{"formula": "polar orthorhombic (space group No. 29) HfO2 co-substituted with Al (6.25% of cation sites) and Ce (3.12% of cation sites) plus compensating O-site vacancies (1.56% of O sites)", "case": "stress-free, one quasi-random Hf29Al2CeO63 cell, uniform polarization reversal with the polar and spacer layers swapping roles", "xc": "r²SCAN", "remark": "the same calculation in r2SCAN+rVV10 missed its lab check; another path to the same state is lower; real films switch at far lower fields", "intrinsic coercive field from the maximum slope of the switching path, forward [MV/cm]": 12.3, "backward-switching intrinsic Ec, from the steepest gradient of the energy–polarization path [MV/cm]": 8.2}
{"formula": "polar orthorhombic (Pca21) HfO2 with La on 12.5% of the cation sites and Nb on 12.5% of the cation sites", "case": "stress-free, one quasi-random Hf24La4Nb4O64 cell, uniform polarization reversal through the tetragonal structure", "xc": "LDA", "remark": "the same calculation in r2SCAN+rVV10 missed its lab check; real films switch at far lower fields", "intrinsic coercive field from the maximum slope of the switching path, forward [MV/cm]": 7.5, "backward-switching intrinsic Ec, from the steepest gradient of the energy–polarization path [MV/cm]": 9.6}